* tetragonal barium bismuth tantalum oxide (Ba$_2$BiTaO$_6$) (space group No. 87): GGA-PBE (remark: doubtful: it includes the strain energy of another functional's geometry) heat of formation -2.55 eV/atom
* tetragonal NiAs$_2$O$_4$ (space group No. 135): PBE+U heat of formation -1.55 eV/atom
* cubic spinel ZnIn$_2$O$_4$: GGA-PBEsol (remark: doubtful: it includes the strain energy of another functional's geometry) heat of formation -1.56 eV/atom
* hexagonal cobalt telluride (CoTe) (space group No. 194): r²SCAN heat of formation 0.06 eV/atom; vs measured: formation enthalpy -37.6 kJ/mol (NiAs type, 298 K)
* orthorhombic CdZn$_3$STe$_3$ (space group No. 25): PET-MAD-S 1.6 (machine-learned potential) heat of formation -0.64 eV/atom
* orthorhombic Ti$_2$TaCu$_6$Pt$_3$ intermetallic (space group No. 25): AM05 (remark: doubtful: it includes the strain energy of another functional's geometry) heat of formation -0.16 eV/atom
* HfTa3C2N2 (space group P3m1): GGA-PBE heat of formation -0.67 eV/atom
* tetragonal ordered Zr$_{0.5}$Ti$_{0.5}$O$_2$ (space group No. 115): GGA-PBE (remark: doubtful: it includes the strain energy of another functional's geometry) heat of formation -3.10 eV/atom; vs measured: ZrTiO4 (Pbcn): formation enthalpy -2024.1 kJ/mol (298 K)
* cubic Cu$_3$Bi intermetallic (space group No. 225): GGA-PBEsol heat of formation 0.31 eV/atom
* Cd4SSe2Te (space group Cm): PET-MAD-S 1.6 (machine-learned potential) heat of formation -0.72 eV/atom
* Ag6GeMoS8 (space group Pm): r2SCAN+rVV10 (remark: doubtful: it includes the strain energy of another functional's geometry) heat of formation -0.36 eV/atom
* Ga4PNSb2 (space group I-4): LDA heat of formation -0.21 eV/atom